Calculated properties

| compound | case | theory | remark | result |
|---|---|---|---|---|
| pristine Ru(0001) | reaction Hf(NEtMe)4 → C12H31HfN4* + H* (by C-H scission; Hf(NEtMe)4 = tetrakis(ethylmethylamido)hafnium) at a full inhibitor layer of 3-hexyne (bound by hexyne → C6H9* + ½ H2; 3.2 per nm²), slab cell with a surface area of 1.57 nm² | rev-vdW-DF2//r2SCAN+rVV10 | not checked against measurements | apparent activation energy relative to the separated reactants 1.48 eV; barrier height measured from the adsorbed state 2.18 eV; shift of the transition-state energy by the inhibitor, inhibited less uninhibited surface, each at its best site 4.18 eV; ΔE_rxn (separated reactants → adsorbed products) 0.85 eV |
| CO2(a) → CO(a) + O(a) on the Pt(111) facet | - | harmonic transition-state theory on RPBE//rev-vdW-DF2 | the reactant is unbound in this method, so this means little | log10(kf/s⁻¹) at 200 °C -6.6; log10(kf/s⁻¹) at 300 °C -3.6; log10(kf/s⁻¹) at 400 °C -1.5 |
| one additional H atom incorporated in an amorphous Ni50Zr50 matrix | single cell, highest saddle point on the lowest-barrier percolation path, Zr neighbors at 1.93, 1.96 and 1.97 Å, no ZPE correction | PBEsol on rescaled r2SCAN geometries | the same calculation in r2SCAN missed its lab check on diffusion barriers; for H in metallic glasses such barriers are mostly above the measured ones; a learned potential made the glass | Ea for permeation from H2(g) per atom -0.23 eV; activation energy of the diffusion coefficient 0.74 eV |
| gas-phase ion-pair formation e⁻ + Si(nPr)F2 → Si(nPr)F⁺ + F⁻ + e⁻ | - | r2SCAN-D4//ωB97X-D3(BJ) | not checked against measurements | thermochemical threshold at 0 K 10.15 eV |